compound	space group	theory	result
Hf5FeSn3	P6_3/mcm	DFT-r2SCAN	cell volume per atom 20.4 Å³/atom
LiYMo2O8	I-4	r²SCAN shifted to the HSE06 gap	long-wavelength index of refraction 2.13; high-frequency dielectric constant ε∞ 4.52; n(589 nm) 2.19; birefringence in the long-wavelength limit 0.075; refractive-index anisotropy at 589 nm 0.081; constringence 27
CuInHfS3	P2_1/m	r²SCAN shifted to the HSE06 gap	index of refraction at 589 nm along a principal axis tilted 3° from a 3.21; refractive index n along [010] at λ = 589 nm 3.39; refractive index at 589 nm for light polarized nearly perpendicular to the ab plane 3.52
GeV2I6	C2/m	r²SCAN+U+rVV10	spin splitting between the valence band edges 0.60 eV; opposite-spin CBM relative to the overall CBM 0.09 eV